Calculated properties

compound	space group	theory	result
sodium palladium hydride NaPdH3	Pm-3m	DFT-r2SCAN	ω_log (r2SCAN) 92.5 meV; clean-limit London penetration depth (r2SCAN) 33 nm; intrinsic coherence length ξ0 from r²SCAN 5052 nm; electron–phonon coupling constant times mean square phonon energy in r2SCAN 5104 meV²
calcium palladium silicide CaPdSi3	I4mm	DFT-r2SCAN	ω_log (r2SCAN) 18.7 meV; clean-limit London penetration depth (r2SCAN) 49 nm; intrinsic coherence length ξ0 from r²SCAN 182 nm; superconducting gap variation over the Fermi surface (r2SCAN) 41 %; electron–phonon coupling constant times mean square phonon energy in r2SCAN 381 meV²
rock-salt TaC	Fm-3m	DFT-r2SCAN	ω_log (r2SCAN) 19.7 meV; clean-limit London penetration depth (r2SCAN) 33 nm; intrinsic coherence length ξ0 from r²SCAN 58 nm; superconducting gap variation over the Fermi surface (r2SCAN) 26 %; electron–phonon coupling constant times mean square phonon energy in r2SCAN 1237 meV²
Ir2BaBP	P4/nmm	DFT-r2SCAN	ω_log (r2SCAN) 18.0 meV; clean-limit London penetration depth (r2SCAN) 75 nm; intrinsic coherence length ξ0 from r²SCAN 98 nm; superconducting gap variation over the Fermi surface (r2SCAN) 46 %; electron–phonon coupling constant times mean square phonon energy in r2SCAN 463 meV²
barium strontium lead silicide Ba3SrPb3Si	Imm2	DFT-r2SCAN	ω_log (r2SCAN) 8.3 meV; twice the first moment of the Eliashberg function α²F(ω) 26 meV²
magnesium rhodium antimonide MgRhSb	F-43m	DFT-r2SCAN	ω_log (r2SCAN) 12.5 meV; λL (clean limit) 36 nm; intrinsic coherence length ξ0 from r²SCAN 719 nm; superconducting gap variation over the Fermi surface (r2SCAN) 34 %; electron–phonon coupling constant times mean square phonon energy in r2SCAN 122 meV²
tantalum gallium boride Ta3GaB4	P-6m2	DFT-r2SCAN	ω_log (r2SCAN) 26.4 meV; clean-limit London penetration depth (r2SCAN) 39 nm; intrinsic coherence length ξ0 from r²SCAN 827 nm; electron–phonon coupling constant times mean square phonon energy in r2SCAN 888 meV²
Hf2Mo3Zn	R-3m	DFT-r2SCAN	ω_log (r2SCAN) 14.4 meV; clean-limit London penetration depth (r2SCAN) 49 nm; intrinsic coherence length ξ0 from r²SCAN 39 nm; superconducting gap variation over the Fermi surface (r2SCAN) 46 %; electron–phonon coupling constant times mean square phonon energy in r2SCAN 253 meV²
Y4B5C4	Immm	DFT-r2SCAN	ω_log (r2SCAN) 34.8 meV; clean-limit London penetration depth (r2SCAN) 72 nm; intrinsic coherence length ξ0 from r²SCAN 54 nm; superconducting gap variation over the Fermi surface (r2SCAN) 55 %; electron–phonon coupling constant times mean square phonon energy in r2SCAN 1651 meV²
AlNb12SiSb2	Fm-3	DFT-r2SCAN	ω_log (r2SCAN) 17.7 meV; clean-limit London penetration depth (r2SCAN) 106 nm; intrinsic coherence length ξ0 from r²SCAN 7 nm; superconducting gap variation over the Fermi surface (r2SCAN) 35 %; electron–phonon coupling constant times mean square phonon energy in r2SCAN 454 meV²
Rh-Be compound RhBe6	P-6m2	DFT-r2SCAN	ω_log (r2SCAN) 39.7 meV; λL (clean limit) 56 nm; intrinsic coherence length ξ0 from r²SCAN 2577 nm; electron–phonon coupling constant times mean square phonon energy in r2SCAN 946 meV²
Hf3Tc3ZnGe2	P-62m	DFT-r2SCAN	ω_log (r2SCAN) 13.1 meV; clean-limit London penetration depth (r2SCAN) 119 nm; clean-limit coherence length 55 nm; superconducting gap variation over the Fermi surface (r2SCAN) 75 %; electron–phonon coupling constant times mean square phonon energy in r2SCAN 166 meV²